Simulation summary

With TM, we obtain for FrKLaAgCl6 in F-43m an average electron effective mass of 0.45 m_e.
With PBEsol, we obtain for K4CdAsP in R3m an average electron effective mass of 0.25 m_e.
With r2SCAN+D3(BJ)-ATM, we obtain for monoclinic C₁₆H₁₁BrO in No. 14 (at p = 2 GPa) (remark: doubtful) an average electron effective mass of 6.44 m_e.
Calculations on C3H12AlN in R3m (+1.2% biaxial strain in the (11-20) plane) with HSE06+D3 yield an average electron effective mass of 1.61 m_e.
With SG4, we obtain for tetragonal barium gold fluoride BaAu₂F₁₂ in No. 115 (remark: doubtful) an average electron effective mass of 1.94 m_e.
Calculations on tetragonal ordered MgSn₀.₅Si₀.₅N₂ in No. 121 (at p = 1.5 GPa) with optB88-vdW yield an average electron effective mass of 0.25 m_e.
With PBEsol, we obtain for monoclinic ordered Na₀.₅Li₀.₅VSe₁.₅S₀.₅ in No. 12 (biaxially strained by +3% in the (001) plane) (remark: doubtful: the gap is so narrow that the bands may be inverted) an average electron effective mass of 0.82 m_e.
With HSE06, we obtain for CuPN2 in I-42d (+0.8% biaxial strain in the (100) plane) an average electron effective mass of 0.38 m_e.
Calculations on CdHgZn3Se5 in Imm2 (+3% biaxial strain in the (001) plane) with r2SCAN yield an average electron effective mass of 0.09 m_e.
With r2SCAN, we obtain for rhombohedral indium trifluoride in No. 167 (biaxially strained by -1% in the (0001) plane) an average electron effective mass of 0.50 m_e.
Experiment gives SiO2 (amorphous) an electron mass of 0.5 m_e (film, tunnelling effective mass, thermally grown thin oxide, Fowler-Nordheim tunnelling). With HSE06, we obtain for β-cristobalite silicon(IV) oxide in No. 122 (shear strain of +4.5% between the [100] and [001] directions) an average electron effective mass of 0.56 m_e.
Calculations on VNbO5 in P4/nmm with r2SCAN+D3(BJ) (remark: doubtful) yield an average electron effective mass of 1.57 m_e.
With r2SCAN, we obtain for rhombohedral Al₆BAs₇ in No. 160 (biaxially strained by +1.5% in the (0001) plane) an average electron effective mass of 0.11 m_e.
With mBEEF, we obtain for monoclinic C₁₆H₁₂O₂ in No. 14 (remark: doubtful) an average electron effective mass of 4.74 m_e.
Calculations on monoclinic Mg₃SnSi₂O₈ in No. 12 with PBEsol yield an average electron effective mass of 2.35 m_e.
With rSCAN, we obtain for cubic calcium aluminum niobium oxide Ca₂AlNbO₆ in No. 225 an average electron effective mass of 0.86 m_e.
Calculations on monoclinic C₁₂H₈AgN₅O₃ in No. 5 with r2SCAN+D3(BJ) yield an average electron effective mass of 2.52 m_e.
Calculations on rhombohedral SrB₂PtO₆ in No. 148 (biaxially strained by -3.6% in the (0001) plane) with r2SCAN yield an average electron effective mass of 2.22 m_e.
Calculations on monoclinic lead tin oxide Pb₂Sn₃O₈ in No. 12 with r2SCAN yield an average electron effective mass of 0.41 m_e.
With MGGAC, we obtain for monoclinic TeAsCl in No. 12 an average electron effective mass of 0.34 m_e.
With PBEsol, we obtain for orthorhombic zinc gallium fluoride ZnGaF₅ in No. 71 (+1.5% axial strain in the [100] direction) an average electron effective mass of 0.42 m_e.
With mBJ, we obtain for trigonal Ba₃HfTiMnO₉ in No. 156 (remark: doubtful) an average electron effective mass of 1.14 m_e.
With HSE06, we obtain for orthorhombic iron disilicide (biaxially strained by +1.5% in the (100) plane) an average electron effective mass of 2.81 m_e.
Calculations on orthorhombic Cd₃GeS₃Te in No. 38 (biaxially strained by -1.5% in the (001) plane) with PBEsol yield an average electron effective mass of 0.32 m_e.
Calculations on tetragonal Cs₂KHfOF₅ in No. 107 with r2SCAN yield an average electron effective mass of 0.48 m_e.
With mTASK, we obtain for Sb4S2Se3Te in Pm an average electron effective mass of 0.40 m_e.
Calculations on monoclinic Ba₂CaB₂Se₆ in No. 12 with PBEsol (remark: doubtful) yield an average electron effective mass of 0.84 m_e.
Calculations on cubic LiNbCoAl intermetallic in No. 216 with SG4 yield an average electron effective mass of 0.28 m_e.
Calculations on BaSr2Mg3O6 in C2 (+1.5% shear strain between [100] and [010]) with r2SCAN+D3(BJ)-ATM+SOC yield an average electron effective mass of 0.43 m_e.
With LDA, we obtain for C10H8Cl2F2N2Pt in P-1 (at 0.5 GPa) an average electron effective mass of 2.06 m_e.
Calculations on KCN in R3m (at 20 GPa) with LDA yield an average electron effective mass of 0.59 m_e.
Calculations on trigonal ordered In₀.₅Ga₀.₅S in No. 156 with rev-vdW-DF2 yield an average electron effective mass of 0.15 m_e.